First-principles data

compound; symmetry; case; functional; valence band maximum below the vacuum level [eV]
germanium monotelluride (GeTe); P4/m, #83; (110) surface plane, 13.8 Å thick layer; HISS; 4.7